First-principles data

Calculations on SiH<sub>3</sub>Cl* → SiH<sub>2</sub>Cl* + H* on F-precovered, Si-terminated tetragonal MoSi<sub>2</sub>(112) (14.5 F/nm²) (lateral cell area: 1.24 nm²) with optB88-vdW//rev-vdW-DF2 (remark: the same calculation in rev-vdW-DF2 missed its lab check on clean surfaces' barriers; the surface itself rearranges; the layer rearranges into a higher form than its reference, and a lower one may exist; the layer has a lower arrangement that the search missed; may include a further rebuilding of the surface) yield an activation barrier for the back reaction starting from separately adsorbed products of 1.41 eV.

Calculations on the reaction H2* → 2 H* on Mo(110) precovered with 8.0 H per nm² (1.12 nm² cell) with optB88-vdW//rev-vdW-DF2 (remark: the same calculation in rev-vdW-DF2 missed its lab check on clean surfaces' barriers) yield an activation barrier for the back reaction starting from separately adsorbed products of 1.04 eV, an E<sub>TS</sub> relative to the gas-phase reactant of -0.16 eV and a ΔΔE_TS (covered − clean, each vs. gas phase) of 0.11 eV.

Calculations on the reaction RuF* → Ru* + F* on Ru(0001) precovered with 9.8 NH per nm² (lateral cell area: 1.02 nm²) with rev-vdW-DF2 (remark: this method missed its lab check on clean surfaces' barriers; the layer rearranges into a higher form than its reference, and a lower one may exist; the barrier may be too high, as the path starts above the reactants' lowest state) yield an activation barrier for the back reaction starting from separately adsorbed products of 0.72 eV.